DFT results

According to HSE, BiCuO2 in P21/m has a computed monolayer band gap of 2.64 eV. According to r²SCAN, Nb<sub>8</sub>Ru (110) in I4/mmm, no. 139 (Nb<sub>2</sub>Ru termination above 3 Nb and, on the other side, 3 Nb termination above 3 Nb) has a mean surface excess energy per unit area of 2.34 J m-2 and a mean tensile surface stress averaged over in-plane directions of 3.2 N/m. At the HSE level, a nearest-neighbor B<sub>C</sub>–F<sub>C</sub> pair in 4H-silicon carbide shows a μ<sub>spin</sub>(q = +2) of 0 μ_B and a μ<sub>spin</sub>(q = 0) of 0 μ_B. At the HSE level, a nearest-neighbor Al<sub>Ga</sub>–Li<sub>i</sub> pair in GaN (gallium nitride) shows a binding energy E<sub>b</sub> for Fermi level at the valence band maximum (> 0 is attractive) of 0.00 eV, a binding energy E<sub>b</sub> for Fermi level in the middle of the gap (> 0 is attractive) of 0.00 eV, a binding energy E<sub>b</sub> for Fermi level at the conduction band minimum (> 0 is attractive) of 0.00 eV and a binding energy E<sub>b</sub> for neutral defects (> 0 is attractive) of 0.00 eV. According to HSE, Ba<sub>3</sub>Ho<sub>4</sub>O<sub>9</sub> (0001) in R32, no. 155 (Ho termination above 3 O, from the bulk band edges) (remark: 4f levels left out) has an IP of 2.72 eV. At the HSE level, α-beryllium bromide (120) (Br termination above Be<sub>2</sub>Br<sub>2</sub>, from the bulk band edges) shows an IP of 7.81 eV. At the r²SCAN with HSE06 band edges level, an Al<sub>Mg</sub> center in La<sub>2</sub>MgNiO<sub>6</sub> in R-3, no. 148 (remark: further charges may be stable) shows a transition level ε(1+/0) measured from the VBM of 2.08 eV and a transition level ε(1+/0) measured down from the CBM of 0.59 eV. According to HSE, a S<sub>F</sub> center in GaAlF<sub>6</sub> in R-3, no. 148 (remark: further charges may be stable) has a transition level ε(3+/1+) measured from the VBM of 2.96 eV, a transition level ε(3+/1+) measured down from the CBM of 5.97 eV, a transition level ε(1+/0) measured from the VBM of 3.96 eV, a transition level ε(1+/0) measured down from the CBM of 4.97 eV, a transition level ε(0/1-) measured from the VBM of 5.99 eV and a transition level ε(0/1-) measured down from the CBM of 2.93 eV. According to DD-RSH-CAM, a S<sub>Zn</sub> center in ZnGa<sub>2</sub>S<sub>4</sub> (zinc thiogallate) in P-42m, no. 111 has a transition level ε(1+/0) measured from the VBM of 1.07 eV, a transition level ε(1+/0) measured down from the CBM of 2.69 eV, a transition level ε(0/2-) measured from the VBM of 2.66 eV and a transition level ε(0/2-) measured down from the CBM of 1.10 eV. At the r²SCAN with HSE06 band edges level, a Mg<sub>Na</sub> center in NaLi<sub>3</sub>SiO<sub>4</sub> in I4<sub>1</sub>/a, no. 88 (at the defect's most favorable μ limit) (remark: further charges may be stable) shows an E<sub>form</sub> at the VBM (q = +1) of -3.03 eV and an E<sub>form</sub> at the VBM (q = -1) of 9.28 eV. At the r²SCAN level, BaAu<sub>2</sub>GeS<sub>4</sub> (010) in C222<sub>1</sub>, no. 20 (Ba termination above 2 S, from the bulk band edges) shows an electron affinity of 2.91 eV. According to r²SCAN, tin dissolved at low concentration in Sc<sub>2</sub>RuAl<sub>3</sub> in P6<sub>3</sub>/mmc, no. 194 (remark: it replaces Al; with a chemical potential of -0.85 eV for the replaced atom) has a dissolution energy from the elemental solute of -0.41 eV. According to r²SCAN+U, Ca<sub>2</sub>CrSbO<sub>6</sub> (10-1) in P2<sub>1</sub>/c, no. 14 (2 O termination above O, from the bulk band edges) has an electron affinity of 3.25 eV. At the r²SCAN level, the Cu3SmBa2O6(103) surface in P4/mmm (outermost layer O, subsurface O and O) shows an azimuthally averaged tensile surface stress of 0.4 N/m. At the r²SCAN with HSE06 band edges level, interstitial O in Li2Mg2(SO4)3 in Pbcn (in the growth that favours it most) shows an E<sub>form</sub> (E<sub>F</sub> at midgap) of 3.60 eV. According to r²SCAN, the (100) surface of GdB12 in Fm-3m (ending in 4 B over 4 B) has an E<sub>vac</sub> − E<sub>F</sub> of 5.23 eV.